Calculated properties

Ru in place of one Zr atom 4.6 Å below the Si-terminated ZrSi2(021) surface, axes c < a < b; BEEF-vdW on rescaled rev-vdW-DF2 geometries (remark: the same calculation in rev-vdW-DF2 missed its lab check on pure metals); substitution energy (Ru taken from solid Ru, Zr returned to solid Zr) 2.52 eV
one Nb-for-Si substitution 3.0 Å deep in NiSi2(111) with Si termination; rev-vdW-DF2 (remark: this method missed its lab check on pure metals); substitution energy (Nb taken from solid Nb, Si returned to solid Si) 0.43 eV; segregation energy (from the like site 4.6 Å deep, negative if this site is favored) -0.20 eV
substitutional Mo at a lattice site 3.9 Å below the stepped Ru(10-15) surface; rev-vdW-DF2 (remark: this method missed its lab check on pure metals); substitution energy (Mo taken from solid Mo, Ru returned to solid Ru) -0.36 eV
I_Ru defect 4.2 Å beneath the Al/Ru-terminated (110) surface of RuAl; BEEF-vdW on rescaled rev-vdW-DF2 geometries (remark: the same calculation in rev-vdW-DF2 missed its lab check on pure metals); substitution energy (I taken from gaseous HI minus ½ H2, Ru returned to solid Ru) 4.04 eV
Cu in place of one Mo atom in the top plane of the Mo(110) surface; rev-vdW-DF2 (remark: this method missed its lab check on pure metals); substitution energy (Cu taken from solid Cu, Mo returned to solid Mo) 0.13 eV; segregation energy (from the like site 4.4 Å deep, negative if this site is favored) -0.95 eV
Al/Rh-terminated RhAl(110) with one outermost Al atom replaced by Ge; rev-vdW-DF2 (remark: this method missed its lab check on pure metals); substitution energy (Ge taken from solid Ge, Al returned to solid Al) 0.37 eV; segregation energy (from the like site 4.3 Å deep, negative if this site is favored) -1.19 eV
C in place of one Ni atom 2.0 Å below the ferromagnetic Ni(111) surface, C relaxes off the site; r2SCAN+rVV10 on rescaled rev-vdW-DF2 geometries (remark: the same calculation in rev-vdW-DF2 missed its lab check on pure metals); substitution energy (C taken from gaseous CH4 minus 2 H2, Ni returned to ferromagnetic solid Ni) 3.21 eV; segregation energy (from the like site 4.0 Å deep, negative if this site is favored) -0.42 eV
single O-for-Ni substitution 3.3 Å under the mixed Ni–Si termination of NiSi(010), shortest axis b, longest axis c, oxygen relaxes out of the lattice site; BEEF-vdW on rescaled rev-vdW-DF2 geometries (remark: the same calculation in rev-vdW-DF2 missed its lab check on pure metals); substitution energy (O taken from gaseous H2O minus H2, Ni returned to ferromagnetic solid Ni) 2.24 eV; segregation energy (from the like site 5.0 Å deep, negative if this site is favored) -0.18 eV
N in place of one Si atom 2.3 Å below the Mo/Si-terminated tetragonal MoSi2(110) surface, N relaxes off the site; BEEF-vdW on rescaled rev-vdW-DF2 geometries (remark: the same calculation in rev-vdW-DF2 missed its lab check on pure metals); substitution energy (N taken from gaseous NH3 minus 3/2 H2, Si returned to solid Si) 3.81 eV; segregation energy (from the like site 4.5 Å deep, negative if this site is favored) -0.33 eV
one Ti atom filling a single Si vacancy in the top atomic layer of the Si-terminated (111) facet of CoSi2, off-site relaxation of Ti; BEEF-vdW on rescaled rev-vdW-DF2 geometries (remark: the same calculation in rev-vdW-DF2 missed its lab check on pure metals; the thin clean slab is slightly more stable with its upper planes slid); substitution energy (Ti taken from solid Ti, Si returned to solid Si) -0.33 eV; segregation energy (from the like site 6.1 Å deep, negative if this site is favored) -0.17 eV
W_Ir defect 4.4 Å beneath the Al/Ir-terminated (110) surface of IrAl; rev-vdW-DF2 (remark: this method missed its lab check on pure metals); substitution energy (W taken from solid W, Ir returned to solid Ir) 2.96 eV
N in place of one Ti atom 4.2 Å below the TiN(100) surface, off-site relaxation of N; BEEF-vdW on rescaled rev-vdW-DF2 geometries (remark: the same calculation in rev-vdW-DF2 missed its lab check on pure metals; run without spin, though it may be magnetic); substitution energy (N taken from gaseous NH3 minus 3/2 H2, Ti returned to solid Ti) 7.33 eV
substitutional Cl at a lattice site 4.6 Å below the stepped Ir(211) surface; r2SCAN+rVV10 on rescaled rev-vdW-DF2 geometries (remark: the same calculation in rev-vdW-DF2 missed its lab check on pure metals); substitution energy (Cl taken from gaseous HCl minus ½ H2, Ir returned to solid Ir) 5.16 eV
Sb in place of one Si atom 1.4 Å below the Si-terminated MnP-type RhSi(011) surface, axes b < a < c, Sb relaxes off the site; RPBE on rescaled rev-vdW-DF2 geometries (remark: the same calculation in rev-vdW-DF2 missed its lab check on pure metals); substitution energy (Sb taken from gaseous SbH3 minus 3/2 H2, Si returned to solid Si) -0.17 eV; segregation energy (from the like site 4.2 Å deep, negative if this site is favored) -0.55 eV
Mo in place of one Al atom 2.1 Å below the Al/Co-terminated CoAl(110) surface; r2SCAN+rVV10 on rescaled rev-vdW-DF2 geometries (remark: the same calculation in rev-vdW-DF2 missed its lab check on pure metals; the slab may have a lower magnetic state); substitution energy (Mo taken from solid Mo, Al returned to solid Al) 1.36 eV; segregation energy (from the like site 4.1 Å deep, negative if this site is favored) -0.67 eV
one Ga-for-Si substitution 4.1 Å deep in NbSi2(10-12) with Si termination; r2SCAN+rVV10 on rescaled rev-vdW-DF2 geometries (remark: the same calculation in rev-vdW-DF2 missed its lab check on pure metals); substitution energy (Ga taken from gaseous GaH3 minus 3/2 H2, Si returned to solid Si) -1.05 eV